DFT results

HfZrO$_4$ (P2$_1$), Ge$_\text{Zr}$, alloy with ordered site occupancies
functional: HSE
lower limit of the stable charge states: -2 e